First-principles data

ScGaO$_3$ (No. 161) by PBE → energy of mixing from Sc2O3 and Ga2O3 in the R-3c structure 27.05 meV/atom
ScGa3O6 (R3) by PBE+rVV10L (remark: doubtful: it includes the strain energy of another functional's geometry) → energy of mixing from Sc2O3 and Ga2O3 in the R-3c structure 22.80 meV/atom